substitutional Sn atom in the top layer of Ru(0001) | rev-vdW-DF2 | height of Sn above the clean surface's top atoms: 0.51 Å | displacement of Sn from the lattice site: 0.51 Å | distance from Sn to the nearest Ru: 2.83 Å | Bader charge of Sn: 0.32 e | largest displacement of a host atom: 0.08 Å
substitutional Sn on the Rh site 3.3 Å below the Si-terminated (011) surface of MnP-type RhSi, axes b < a < c | rev-vdW-DF2 (remark: a whole plane shifted sideways, so it may depend on the slab's size) | height of Sn above the clean surface's top atoms: -3.11 Å | displacement of Sn from the lattice site: 0.23 Å | distance from Sn to the nearest Si: 2.66 Å | distance from Sn to the nearest Rh: 2.74 Å | Bader charge of Sn: 0.49 e | largest displacement of a host atom: 0.54 Å
one Sn atom replacing one Al atom 2.8 Å under the Al-terminated (100) face of RuAl | rev-vdW-DF2 | height of Sn above the clean surface's top atoms: -2.78 Å | displacement of Sn from the lattice site: 0.04 Å | distance from Sn to the nearest Ru: 2.63 Å | distance from Sn to the nearest Al: 2.91 Å | Bader charge of Sn: 0.53 e | largest displacement of a host atom: 0.13 Å
substitutional Sn at a top-layer Si site of Co/Si-terminated CoSi(100) | rev-vdW-DF2 | height of Sn above the clean surface's top atoms: 0.65 Å | displacement of Sn from the lattice site: 0.65 Å | distance from Sn to the nearest Co: 2.53 Å | distance from Sn to the nearest Si: 2.92 Å | Bader charge of Sn: 0.34 e | largest displacement of a host atom: 0.11 Å